First-principles data

crystal	space group	case	theory	remark	result
wurtzite-type AlN with beryllium substituted on 12.5% and silicon on 12.5% of the cation sites	-	stress-free, one quasi-random Al36Be6Si6N48 cell	r²SCAN	the same calculation in r2SCAN+rVV10 missed its lab check	electromechanical coupling coefficient k_t² 4.0 %
beta-Si3N4	P63/m	Pt on Si's site, charge -1, spin 1/2, about C1 symmetry, nucleus: N with 2 Si at 1.66 to 1.67 Å and 1 Pt at 1.97 Å, 1.97 Å from the atom with the most spin	PBEsol on HSE06 geometries	-	isotropic ¹⁴N hfcc 3.77 MHz; nitrogen-14 anisotropic hyperfine parameter (A∥ − a)/2 3.24 MHz; ¹⁴N NQCC -1.78 MHz; net unpaired spin inside the atomic Voronoi polyhedron 0.066 electrons
Ru_4/TiN(100) (clean surface)	-	unreacted with the surface	r2SCAN+rVV10	this method missed its lab check	energy of the heaped or upright form less the flat-lying form 0.23 eV
(2×1)-reconstructed Si(100) carrying one F on every dimer atom	-	etch step (*Si)2(*SiF)SiF + HF(g) → (*Si)2SiF2 + *SiHF (HF breaking the Si-Si dimer bond), 1.18 nm² cell	ωB97M-V//r2SCAN+rVV10 with a CCSD(T) cluster correction	r2SCAN+rVV10 missed its lab check on barriers	intrinsic activation energy (relative to the adsorbed reactant) 1.71 eV; relative energy of the transition state, with the separated reactants as zero 1.43 eV; activation energy of the reverse reaction 3.10 eV; largest cumulative energy rise between any state and a later one on the reaction pathway 1.71 eV
a free-standing (011) film of 8 cation layers cut from polar orthorhombic (Pca21) HfO2	-	polar axis c, with 5 H2O taken up on each face per 37 Å² cell	PBEsol on r2SCAN+rVV10 geometries	the same calculation in r2SCAN+rVV10 missed its lab check; includes the effect of the field from its faces' net charge; rough, as the bare film leaves this phase	adsorption energy per H2O relative to the bare film (negative if favorable) -0.975 eV
wurtzite AlN	P63mc	interstitial H next to interstitial H, charge -1, spin 1/2, about C3v symmetry, nucleus: Al with 4 N at 1.84 to 1.91 Å, 3.97 Å from the atom with the most spin, mean of 3 alike	r2SCAN on HSE06 geometries	this charge is never the stable one; the isotropic part lacks core polarization	isotropic component of the aluminum-27 hyperfine interaction 44.7 MHz; ²⁷Al dipolar hyperfine coupling b (A∥ = a_iso + 2b) 4.03 MHz
C at the Σ5 (310)[001] symmetric tilt grain boundary in bcc Mo	-	one solute atom per 0.78 nm²	r²SCAN	this method missed its lab check	segregation energy from interstitial solution in bulk molybdenum to the energetically most favourable site (negative if bound) -2.31 eV
4H-SiC	P63mc, #186	Cr at the Si position, 4H polytype, hexagonal (h) Si site, neutral, 2 unpaired electrons, 1e20 defects/cm³, averaged over directions	HSE06 (partly with r2SCAN force constants) + T-matrix and Boltzmann transport	the same calculation in r2SCAN missed its lab check; leaves out scattering by the defect's spin or reorientation; from a small supercell, whose images affect the defect strongly	phonon thermal conductivity degradation (T = 300 K) 44 %; 300 K thermal resistivity rise due to defects 1.7 m K/kW
hydroxylated rutile SnO2(110), with 4.7 terminal OH and 4.7 bridging OH per nm²	-	band of the O-H stretch of weakly hydrogen-bonded OH bonded to Sn (6 modes per cell), 1.3 nm² cell	r2SCAN+rVV10	such values missed their lab check in r2SCAN+rVV10	harmonic vibrational frequency of the band's lowest mode 3699 1/cm; maximum harmonic wavenumber among the band's modes 3708 1/cm
cristobalite-like GeSe2	I-42d, #122	Si at the Ge position	DD-RSH-CAM	this charge state isn't settled	r_min(Si–Se), charge state q = 0 2.27 Å; displacement of Si from the lattice site in charge state 0 0.01 Å; r_min(Si–Se), charge state q = -2 2.23 Å; displacement of Si from the lattice site in charge state -2 0.13 Å
charge-compensated Dy-doped tetragonal Hf0.5Zr0.5O2 (P42/nmc) with Dy on 6.25% of cation sites and vacancies on 1.56% of O sites	-	stress-free, one quasi-random Hf15Zr15Dy2O63 cell	r2SCAN+rVV10	-	effective CN of O 3.4; average length of bonds to O 2.159 Å
the aqueous conversion of [RuF4(OH)2]²⁻ (octahedral, triplet) to [RuF4(OH)2]²⁻ (octahedral, singlet)	-	-	PBE0-D3(BJ)/SMD//B3LYP-D4 with no outer waters	not checked against measurements	ΔG° at 25 °C 83.4 kJ mol⁻¹